DFT results

hexagonal close-packed Al / r²SCAN / magnetic moment 0.00 μB/atom
InGeAsO6 (space group P312) / r2SCAN+rVV10 / magnetic moment 0.00 μB/atom
In2TeO6 (space group P321) / r2SCAN+rVV10 / magnetic moment 0.00 μB/atom
α-KHF2 (space group I4/mcm, no. 140) / r2SCAN+rVV10 / magnetic moment 0.00 μB/atom